Computed values

Within r²SCAN, CdTe₂Zn [I-42d] is found to have a bulk modulus B of 45 GPa.
Within r²SCAN, C₂HfNb [R-3m] is found to have a bulk modulus B of 280 GPa.
AsGeLa₄Te₂ [R-3m] was studied in r²SCAN, where its bulk modulus B equals 59 GPa.
C₂O₆RbSm [C2/c] was studied in r2SCAN+rVV10, where its bulk modulus B equals 63 GPa.
Ho2Mn2O7 [Fd-3m] was studied in r2SCAN+U, where its bulk modulus B equals 213 GPa.
BaCr₃O₁₄P₄ [P2₁/c] was studied in r2SCAN+U, where its bulk modulus B equals 62 GPa.
η-carbide-type OTi₃Zn₃ was studied in r²SCAN, where its bulk modulus B equals 148 GPa.
Within r2SCAN+rVV10, 16H polytype of CdI₂ [P6₃mc] is found to have a bulk modulus B of 19 GPa. In experiments on CdI2 (CdI2 type, P-3m1), the bulk modulus is 18.04 GPa (298 K, isothermal, Hill average of single-crystal elastic constants, Brillouin scattering).
Within r2SCAN+U, Mn2Ti3O8 [C2/m] is found to have a bulk modulus B of 155 GPa.
Within GGA-PBEsol, CaGe₂Ni₂ [I4/mmm] is found to have a bulk modulus B of 100 GPa.
Within r²SCAN, Al₆Cr [Cmcm] is found to have a bulk modulus B of 92 GPa.
C₂TiZr [R-3m] was studied in r²SCAN, where its bulk modulus B equals 242 GPa.
Pd₅Se [C2/m] was studied in r²SCAN, where its bulk modulus B equals 157 GPa.
Ge₂Te₃ [P1] was studied in r2SCAN+D4, where its bulk modulus B equals 11 GPa.
Within r²SCAN, Bi₂CoHf₆ [P-62m] is found to have a bulk modulus B of 122 GPa.
V2NiGa [Immm] was studied in r²SCAN, where its bulk modulus B equals 153 GPa.
Within r2SCAN+rVV10, CsHg2Br4 [P-1] is found to have a bulk modulus B of 14 GPa.
B2 TcTi was studied in r²SCAN, where its bulk modulus B equals 217 GPa.
Within r2SCAN+rVV10, CuPN2 [I-42d] is found to have a bulk modulus B of 227 GPa.
BeGaInSe₄ [I-4] was studied in r²SCAN, where its bulk modulus B equals 45 GPa.
Cd(VO)2(PO4)2 [Fdd2] was studied in r2SCAN+U, where its bulk modulus B equals 131 GPa.
MnSi₂Sm [Cmcm] was studied in r²SCAN, where its bulk modulus B equals 89 GPa.
Within r²SCAN, Al₃FeMn₂ [P4/mmm] is found to have a bulk modulus B of 119 GPa.
GaRa₃ [P6₃/m] was studied in r²SCAN, where its bulk modulus B equals 12 GPa.